[LDA on r²SCAN+rVV10 geometries] free-standing TiO2 in the rutile structure (P42/mnm, (110) slab, thickness = 6 cation layers), 2×1 cell, bare, 1 Ge_Ti per 38 Å² cell, dopants in the outermost cation layer (remark: the same calculation in r2SCAN+rVV10 missed its lab check): ΔE_seg(Ge) relative to the middle of the film, < 0 if favorable = -0.071 eV per Ge
[one-shot HSE06 on r²SCAN+rVV10 orbitals and geometries] substrate-free Hf0.5Zr0.5O2 film 6 cation layers thick, cut parallel to the (-111) plane of the monoclinic P21/c crystal, Hf and Zr in alternate planes, with 2 H2O taken up on each face, doped with 1 Ge for Hf per 44 Å² cell, dopants in the second cation layer at the face with the higher vacuum level before doping (remark: the same calculation in r2SCAN+rVV10 missed its lab check): ΔE_seg(Ge) relative to the middle of the film, < 0 if favorable = -0.121 eV per Ge